- Cr2CN (P-6m2, No. 187), uniaxially strained by -4.5% along [0001], zero transverse strain: SevenNet-l3i5 (machine-learned potential) energy relative to the unstrained cell 38.37 meV/atom, uniaxial stress, positive in tension -29.78 GPa
- Sn3GeO8 (Pmm2, No. 25): PBEsol volume 11.5 Å³ per atom
- HfGeSi2O8 (Cmm2, No. 35): PBE (remark: doubtful: it includes the strain energy of another functional's geometry) formation energy -2.43 eV per atom
- Hf2NbTiO8 (Pmm2): LDA (remark: doubtful) density of states within about 0.4 eV of the Fermi level 0.327 states/eV per atom, spin polarisation near the Fermi level 30.42 %